DFT results

| compound | system | functional | remark | solution energy (taking up corundum and giving off monoclinic HfO2) [eV per Al] | change on doping in the vacuum-level step (face near the dopants minus far face) [eV] |
|---|---|---|---|---|---|
| freestanding HfO₂ membrane with (1̄11) faces and 6 cation layers, derived from the monoclinic P21/c polymorph | 2×1 cell, bare, doped with 2 Al for Hf and 1 O vacancy per 87 Å² cell, dopants in the second cation layer | PBEsol on r²SCAN+rVV10 geometries | not checked against measurements | 1.335 | -0.24 |